Computed values

Within transition-state theory on HSE06-D3(BJ)//r²SCAN+rVV10, the reaction O-H* + Ru(tmm)(CO)3 → O-Ru(CO)3(tmm·H)* (Ru(tmm)(CO)3 = tricarbonyl(trimethylenemethane)ruthenium) at a full inhibitor layer of (dimethylamino)trimethylsilane (bound by SiMe3(NMe2) + H* → SiC3H9* + C2H7N; 2.8 per nm²) on a-SiO2 (4.1 OH/nm²) (1.45 nm² supercell, gas pressure 10 Pa) (remark: not checked against measurements; an unconfirmed saddle; one patch of a glass that a learned potential made; the product can fall back, so it assumes a further step that takes 1 s; the slab has a lower form; with estimated vibrations) is found to have a log₁₀ of the net reaction rate per surface site (s⁻¹) at 150 °C, side reactions ignored of -35.7, a log₁₀ of the net reaction rate per surface site (s⁻¹) at 250 °C, side reactions ignored of -31.6 and a log₁₀ of the net reaction rate per surface site (s⁻¹) at 350 °C, side reactions ignored of -28.8.
The reaction W(CO)6 → WC6O6* (in which the surface's Si-N bond parts) on NH2/NH-terminated amorphous Si3N4 (4.3 NH2/nm², 4.3 NH/nm²) (1.16 nm² supercell, gas pressure 10 Pa) was studied in transition-state theory on optB88-vdW//r²SCAN+rVV10 (remark: r2SCAN+rVV10 missed its lab check on sticking probabilities; its edge-sharing tetrahedra may be unusually reactive; one patch of a glass that a learned potential made; the product can fall back, so it assumes a further step that takes 1 s; the slab has a lower form), where its log₁₀ of the net reaction rate per surface site (s⁻¹) at 150 °C, side reactions ignored equals -8.3, its log₁₀ of the net reaction rate per surface site (s⁻¹) at 250 °C, side reactions ignored equals -7.0, its log₁₀ of the net reaction rate per surface site (s⁻¹) at 350 °C, side reactions ignored equals -6.5 and its log₁₀ of the net reaction rate per surface site (s⁻¹) at 450 °C, side reactions ignored equals -7.4.
Within transition-state theory on optB88-vdW//r²SCAN+rVV10, the reaction Hf(NMe2)4 → C8H23HfN4* + H* (by C-H scission; Hf(NMe2)4 = tetrakis(dimethylamido)hafnium) at a full inhibitor layer of butylphosphonic acid (bound by BuPO3H2 → PC4H10O3* + ½ H2; 5.4 per nm²), less one molecule per cell, on W(110) (clean surface) (1.48 nm² supercell, gas pressure 10 Pa) (remark: not checked against measurements; from a constrained structure, not a true saddle; the final products' energy is unknown; the reference layer relaxed to a lower form; with estimated vibrations) is found to have a log₁₀ of the net reaction rate per surface site (s⁻¹) at 150 °C, side reactions ignored of -48.2, a log₁₀ of the net reaction rate per surface site (s⁻¹) at 250 °C, side reactions ignored of -40.3 and a log₁₀ of the net reaction rate per surface site (s⁻¹) at 350 °C, side reactions ignored of -34.9.
Within transition-state theory on optB88-vdW//r²SCAN+rVV10, the reaction Hf(NMe2)4 → C8H23HfN4* + H* (by C-H scission; Hf(NMe2)4 = tetrakis(dimethylamido)hafnium) at a full inhibitor layer of hexanethiol (bound by HexSH → C6H13S* + ½ H2; 5.7 per nm²), less one molecule per cell, on Ru(0001) (clean surface) (1.57 nm² supercell, gas pressure 10 Pa) (remark: not checked against measurements; from a constrained structure, not a true saddle; the final products' energy is unknown; with estimated vibrations) is found to have a log₁₀ of the net reaction rate per surface site (s⁻¹) at 150 °C, side reactions ignored of -45.9, a log₁₀ of the net reaction rate per surface site (s⁻¹) at 250 °C, side reactions ignored of -38.4 and a log₁₀ of the net reaction rate per surface site (s⁻¹) at 350 °C, side reactions ignored of -33.3.
Within transition-state theory on optB88-vdW//r²SCAN+rVV10, the reaction O-[C5H13O2Si]* + MoO2Cl2 → O-MoO2Cl* + [C5H13O2Si]Cl* at a full inhibitor layer of trimethoxy(propyl)silane (bound by Si(nPr)(OMe)3 + H* → SiC5H13O2* + CH4O; 2.5 per nm²), less one molecule per cell, on a-HfO2 (6.7 OH/nm²) (1.19 nm² supercell, gas pressure 10 Pa) (remark: not checked against measurements; one patch of a glass that a learned potential made; the product can fall back, so it assumes a further step that takes 1 s; with estimated vibrations) is found to have a log₁₀ of the net reaction rate per surface site (s⁻¹) at 250 °C, side reactions ignored of -8.2, a log₁₀ of the net reaction rate per surface site (s⁻¹) at 400 °C, side reactions ignored of -7.9 and a log₁₀ of the net reaction rate per surface site (s⁻¹) at 550 °C, side reactions ignored of -8.9.
Within transition-state theory on ωB97M-V//r²SCAN+rVV10, the reaction [C4H10O3P]H* + HfCl4 → [C4H10O3P]HfCl3* + HCl at a full inhibitor layer of butylphosphonic acid (bound by BuPO3H2 + OH* → PC4H10O3* + H2O; 4.5 per nm²), less one molecule per cell, on hydroxylated monoclinic ZrO2(-111) facet bearing 4.5 bridging OH groups per square nanometer (1.33 nm² supercell, gas pressure 10 Pa) (remark: not checked against measurements; a chelated product may be lower; an unconfirmed saddle; the reference layer relaxed to a lower form; with estimated vibrations) is found to have a log₁₀ of the net reaction rate per surface site (s⁻¹) at 150 °C, side reactions ignored of -1.8, a log₁₀ of the net reaction rate per surface site (s⁻¹) at 250 °C, side reactions ignored of -1.6 and a log₁₀ of the net reaction rate per surface site (s⁻¹) at 350 °C, side reactions ignored of -1.4.
The reaction Mo(PhEt)2 → C16H19Mo* + H* (by C-H scission, on the surface's metal atoms; Mo(PhEt)2 = bis(ethylbenzene)molybdenum) at a full inhibitor layer of trimethoxy(propyl)silane (bound by Si(nPr)(OMe)3 → SiC5H13O2* + CH3O*; 1.7 per nm²), less one molecule per cell, on clean TiN(100) surface (1.78 nm² supercell, gas pressure 10 Pa) was studied in transition-state theory on r²SCAN+rVV10 (remark: not checked against measurements; an unconfirmed saddle; its electronic state is in doubt; with estimated vibrations), where its log₁₀ of the net reaction rate per surface site (s⁻¹) at 150 °C, side reactions ignored equals -3.6, its log₁₀ of the net reaction rate per surface site (s⁻¹) at 250 °C, side reactions ignored equals -3.3 and its log₁₀ of the net reaction rate per surface site (s⁻¹) at 350 °C, side reactions ignored equals -3.0.
The reaction [C5H7O2]* + Ru(EtCp)2 → EtCp* + [C5H7O2]Ru(EtCp)* (Ru(EtCp)2 = bis(ethylcyclopentadienyl)ruthenium) at a full inhibitor layer of acetylacetone (enol) (bound by Hacac + OH* → C5H7O2* + H2O; 3.6 per nm²) on a-Al2O3 (7.2 OH/nm²) (1.11 nm² supercell, gas pressure 10 Pa) was studied in transition-state theory on r²SCAN+rVV10 (remark: not checked against measurements; a surface atom is drawn up, over an unknown barrier; crowded by its periodic images; from a constrained structure, not a true saddle; one patch of a glass that a learned potential made; the final products' energy is unknown; the slab has a lower form; with estimated vibrations), where its log₁₀ of the net reaction rate per surface site (s⁻¹) at 150 °C, side reactions ignored equals -46.2, its log₁₀ of the net reaction rate per surface site (s⁻¹) at 250 °C, side reactions ignored equals -37.8 and its log₁₀ of the net reaction rate per surface site (s⁻¹) at 350 °C, side reactions ignored equals -32.1.
The reaction [C5H7O2]* + Mo(PhEt)2 → [C5H7O2]Mo(PhEt)* + PhEt (Mo(PhEt)2 = bis(ethylbenzene)molybdenum) at a full inhibitor layer of acetylacetone (enol) (bound by Hacac → C5H7O2* + ½ H2; 3.3 per nm²), less one molecule per cell, on Mo(110) (clean surface) (1.54 nm² supercell, gas pressure 10 Pa) was studied in transition-state theory on optB88-vdW//r²SCAN+rVV10 (remark: not checked against measurements; a spectator ligand has slipped on or left its metal; an upper limit; assumes that the by-product leaves freely; from a constrained structure, not a true saddle; the final products' energy is unknown; with estimated vibrations), where its log₁₀ of the net reaction rate per surface site (s⁻¹) at 150 °C, side reactions ignored equals -10.7, its log₁₀ of the net reaction rate per surface site (s⁻¹) at 250 °C, side reactions ignored equals -9.1 and its log₁₀ of the net reaction rate per surface site (s⁻¹) at 350 °C, side reactions ignored equals -7.9.